* α-cristobalite SiO$_2$(101) surface with 4.9 single silanol groups per nm², band of the bend of CH bonded to two C and Ir (mixed with the Si-O stretch of OH bonded to Si; the 3rd highest in wavenumber of 5 such; one mode per cell) at the reacting site after the step O-H* + Ir(MeCp)(chd) → O-Ir(chd)* + MeCpH (chd = 1,3-cyclohexadiene), 1.6 nm² cell: DFT (PBEsol) (remark: such values missed their lab check in r2SCAN+rVV10; the product may have lower forms) ν̃_harm 943 cm^-1